DFT results

[HSE06] AlB2-type B₂Ti(101̄1) surface in P6/mmm, d_slab = 8.1 Å: calculated energy band gap = 0.0 eV [experiment: bulk B2Ti (P6/mmm): band gap 0 eV (a metal, no gap)]
[PBEsol] intermetallic Rh₂Co₅ in R3̄m: bulk modulus = 241 GPa
[PBEsol] chalcopyrite CuGaSe₂(110) surface, d_slab = 5.9 Å: surface energy per unit area = 0.4 J/m²
[GAM] GaIn₃PSb₃(010) surface in Cm, d_slab = 4.4 Å: electron affinity (EA) = 3.6 eV
[HSE06] Fe₂O₇P₂ in C2/m: largest on-site spin moment = 3.730 Bohr magnetons
[r²SCAN] intermetallic RhCo₅Ni₄ in P1, Pd_Ni defect (site 2 of 4), sublattice concentration 1/12: density of states N(E) averaged over approximately E_F ± 0.4 eV = 0.962 states/eV per atom, near-E_F spin polarization = -70.09 %, total spin magnetic moment of the cell = 39.41 Bohr magnetons, largest on-site spin moment = 2.035 Bohr magnetons
[PBEsol] rutile O₂V(101) surface, d_slab = 7.2 Å: density of states N(E) averaged over approximately E_F ± 0.2 eV = 0.322 states/eV per atom, near-E_F spin polarization = 75.21 %, largest on-site spin moment = 1.313 Bohr magnetons
[HSE06] Cu2O in Cmcm, (100) surface, 7.4 Å film: calculated energy band gap = 2.4 eV [experiment: bulk Cu2O (cuprite, Pn-3m): band gap 2.2 eV]
[HSE06] Sc2TiInO in P4/mmm, Sn substituting for Ti, 1 in 6 (remark: doubtful: the cell isn't fully relaxed): energy of substitution = 1.1 eV
[LDA] intermetallic Ca₂Ir₂Al₃ in C2/m (remark: doubtful: it includes the strain energy of another functional's geometry): formation enthalpy = -0.7 eV per atom
[r²SCAN] Ba2SnTe3 in C2/c, (001) surface, 18.1 Å film: surface energy per unit area = 0.3 J/m²
[HSE06] intermetallic Zr₃NbPd₂, (110) slab, around 10 Å thick, {110} surface in the parent cubic setting, substitutional Pt on the outermost Pd sites: workfunction = 4.0 eV
[SCAN] cerium palladium antimonide CePdSb₂ in P4/nmm, V_Pd⁰ defect, 32-atom cell, μ_i = μ_i(pure element) (remark: doubtful: it includes the strain energy of another functional's geometry): defect formation energy = 1.0 eV
[HSEsol] As₂Te₃ in P1̄: calculated maximum gap around the Fermi energy = 0.448 eV, calculated electronic gap between occupied and empty levels = 0.448 eV [experiment: As2Te3 (amorphous): optical gap 0.83 eV (298 K, Tauc gap)]
[HSE06] scandium selenide Sc₂Se in P6₃/mmc, Ta_Sc defect, sublattice concentration 1/16 (remark: doubtful: the cells may differ in a second way, such as a distortion that only some of them made, so their differences needn't come from the stated change): density of states N(E) averaged over approximately E_F ± 0.4 eV = 0.809 states/eV per atom
[PBEsol] nickel copper sulfide Ni₃Cu₃S₈ in R3̄m: density of states N(E) averaged over approximately E_F ± 0.4 eV = 0.646 states/eV per atom
[CHGNet 0.3.0 (machine-learned potential)] A15 W(311) surface, d_slab = 5.9 Å: surface energy per unit area = 2.7 J/m² [experiment: W (bcc, Im-3m): mean surface energy 2.8 J/m²]
[r²SCAN] rubidium lithium bismuth chloride RbLi₂BiCl₆ in R3̄: θ_D from elastic constants = 174.1 K
[PBEsol] ScZr8 in P6/mmm, (10-10) surface, 22.3 Å film: surface energy per unit area = 2.0 J/m²
[MGGAC] AtFPb in P4/nmm, isolated sheet, layer count 2: electron affinity (EA) = 4.1 eV
[PBEsol] S₂SeTe₃Zn₆ in P1: hole effective mass m_h* harmonically averaged over directions = 0.257 mₑ, formation energy referenced to the Cc phases of Zn₃SSe₂ and Zn₃STe₂ = 6.759 meV per atom
[r²SCAN] Heusler ScPd2Al in Fm-3m, (110) surface, 8.9 Å film: workfunction = 4.0 eV
[HISS] TaIrNiZn in I-4m2, Fe substituting for Ir, 1 in 8: density of states N(E) averaged over approximately E_F ± 0.4 eV = 0.212 states/eV per atom
[PBEsol] Co4Hf2SiGe3 in Amm2 (remark: doubtful: it relaxed to a cell whose proportions differ from the given one's by over 8%): density of states N(E) averaged over approximately E_F ± 0.4 eV = 0.646 states/eV per atom, formation energy referenced to the I4/mmm phases of Co₂HfSi₂ and Co₂HfGe₂ = 0.122 meV per atom
[PET-OMat-S (machine-learned potential)] Hf₆PSi₂(101̄0) surface in P6̄2m, d_slab = 6.2 Å: surface energy per unit area = 2.0 J/m²
[vdW-DF-cx] zirconium zinc cadmium oxide Zr₈Zn₃CdO₂ in P1: density of states N(E) averaged over approximately E_F ± 0.4 eV = 0.805 states/eV per atom
[SOGGA] intermetallic TiAu₂ in I4/mmm: density of states N(E) averaged over approximately E_F ± 0.2 eV = 0.622 states/eV per atom, average v_F = 2.151 10⁵ m/s, near-E_F spin polarization = 33.00 %, largest on-site spin moment = 0.251 Bohr magnetons
[WC] epsilon-Fe₃Ge(101̄1) surface, d_slab = 15.1 Å: net spin moment = 1.5 μB per atom
[HSE06+D3(BJ)] Mo₃S₂Se₆W in P6̄m2, Cl_S defect, sublattice concentration 1/6 (remark: doubtful: the moment doesn't fit the electron count, so bands are partly filled on this k-mesh): calculated maximum gap around the Fermi energy = 0.483 eV, calculated electronic gap between occupied and empty levels = 0.000 eV, total spin magnetic moment of the cell = 0.777 Bohr magnetons, largest on-site spin moment = 0.168 Bohr magnetons
[PBEsol] Nb3Ru5Co2Ag2 in Pm, neutral Ag-on-Ru antisite (next to 2 Co, 4 Nb and 6 Ru), 24-atom cell, from the pure elements: defect formation energy = 1.2 eV
[r2SCAN+rVV10+SOC] SrAgCuSi2 in I-4m2, Pb substituting for Si, 1 in 10: density of states N(E) averaged over approximately E_F ± 0.4 eV = 0.317 states/eV per atom
[optB88-vdW] yttrium rhodium silicide Y₂Rh₃Si in P6₃/mmc, (101̄0) facet, d_slab = 9.5 Å: workfunction = 3.4 eV